Calculated properties

orthorhombic Pt10Zn3Sn3 (Amm2) | GGA-PBEsol | enthalpy of formation: -0.42 eV per atom